Calculated properties

adsorbed CH₂CCHC(CH₂)O on Mo(111)
functional: RPBE//rev-vdW-DF2
remark: the same calculation in rev-vdW-DF2 missed its lab check
formation energy (against CH4(g), H2O(g) and H2(g)): 5.26 eV

adsorbed CH₃CH₂C on Ir(111)
functional: optB88-vdW//rev-vdW-DF2
remark: the same calculation in rev-vdW-DF2 missed its lab check
formation energy (against CH4(g) and H2(g)): 1.22 eV

cyclic adsorbate cyclo[C(CH₃)CH₂CH₂CHCH] on a Rh(211) slab
functional: optB88-vdW//rev-vdW-DF2
remark: the same calculation in rev-vdW-DF2 missed its lab check
formation energy (against CH4(g) and H2(g)): 3.51 eV

adsorbed CH₃C(CH)CH on Si-terminated Mo₃Si(110)
functional: RPBE//rev-vdW-DF2
remark: the same calculation in rev-vdW-DF2 missed its lab check
formation energy (against CH4(g) and H2(g)): 4.44 eV

TiNF2 adsorbed on N/Ti-terminated TiN(100)
functional: rev-vdW-DF2
remark: this method missed its lab check
formation energy (against Ti(s), HF(g), NH3(g) and H2(g)): -4.39 eV

F interstitial in amorphous InGaZnO₄, site where it relaxes to a fluoride ion in the -1 charge state, d(F–Zn) = 2.11 Å, d(F–In) = 2.25, 2.26 Å, EF = EC, μ_F = ½E(F₂)
functional: r²SCAN
remark: a learned potential made the glass; not checked against measurements; one site in one model
formation energy (charge -1): -3.03 eV

cyclo[CCHCHCHCHCH] adsorbed on Si-terminated hexagonal MoSi2(10-11)
functional: RPBE//rev-vdW-DF2
remark: the same calculation in rev-vdW-DF2 missed its lab check
formation energy (against CH4(g) and H2(g)): 7.36 eV

Zr(CH2)(CH3) adsorbed on Si-terminated ZrSi2(021) (axes c < a < b)
functional: rev-vdW-DF2
remark: this method missed its lab check
formation energy (against Zr(s), CH4(g) and H2(g)): -0.10 eV

adsorbed SiH₂ on W(110)
functional: r²SCAN+rVV10//rev-vdW-DF2
remark: the same calculation in rev-vdW-DF2 missed its lab check
formation energy (against SiH4(g) and H2(g)): -2.27 eV

O at an interstitial site in amorphous In-Zn oxide (In:Zn = 1:1 at. ratio), at a site where it rests at charge 0 as a peroxide ion, with O bonded to Zn at 1.94 Å, In at 2.22 Å, Zn at 2.38 Å, and O bonded to Zn at 1.95 Å, In at 2.28 Å, Zn at 2.47 Å, Fermi level at the conduction band minimum, against ½O2
functional: r²SCAN
remark: a learned potential made the glass; not checked against measurements, and a related check on crystals missed; a single hole may be bound too weakly; one site in one model
formation energy (charge -1): 0.50 eV

SiBrI₂ adsorbate on the Si termination of TiSi(210) (axis convention b < c < a)
functional: rev-vdW-DF2
remark: this method missed its lab check; some starts fell apart, so it may be short-lived
formation energy (against HBr(g), SiH4(g), HI(g) and H2(g)): -4.38 eV

O at an interstitial site in amorphous In-Ga oxide (In:Ga = 1:2 at. ratio), site of a peroxide dumbbell at defect charge 0, one O lying 1.95 Å from Ga and 2.20 Å from In, its partner 2.02 Å from Ga and 2.17 Å from In, Fermi level at EC, half of one O₂ molecule as reference
functional: HISS
remark: a learned potential made the glass; not checked against measurements, and a related check on crystals missed; one site in one model
formation energy (charge 0): 0.29 eV
formation energy (charge -2): -2.75 eV

interstitial O in amorphous Ga-Zn oxide (Ga:Zn = 1:1), at a site where it rests at charge 0 as a peroxide ion, with O bonded to Ga at 1.91 Å, Zn at 2.00 Å, and O bonded to Ga at 1.89 Å, Zn at 2.32 Å, Fermi level at the conduction band minimum, against ½O2
functional: HISS
remark: a learned potential made the glass; not checked against measurements, and a related check on crystals missed; one site in one model
formation energy (charge 0): 0.88 eV
formation energy (charge -2): -2.86 eV

self-trapped holes (a peroxide at charge +2) in amorphous In-Ga-Zn oxide (In:Ga:Zn = 1:3:2), on atoms within a few Å of an O site at the top of the valence band, originally bonded to Zn at 1.89 Å, Zn at 1.98 Å, In at 2.04 Å, Fermi level at the conduction band minimum, against the perfect film
functional: HISS
remark: a learned potential made the glass; not checked against measurements, and a related check on crystals missed; one site in one model
formation energy (charge +2): 4.52 eV

substitutional chlorine impurity (Cl_O) in amorphous In-Ga-Zn-O of composition In:Ga:Zn = 3:2:1, O site, original bond lengths 1.84 Å (Ga), 2.08 Å (In), 2.11 Å (In), Fermi energy at the CBM, relative to ½Cl₂ and ½O₂
functional: HISS
remark: a learned potential made the glass; not checked against measurements; one site in one model; the ion has left its site, so it's more like an interstitial near a neutral vacancy
formation energy (charge -1): 4.10 eV

one H sitting in an O vacancy of amorphous Ga-Zn oxide having Ga:Zn = 2:1, averaged across sites, EF at the CBM, relative to half the O₂ and half the H₂ energies
functional: HSE06 (relaxed in HSE06)
remark: a learned potential made the glass; not checked against measurements; some of its traps are shallow in r2SCAN, and may ionise in a larger cell
formation energy (charge -1): 4.33 eV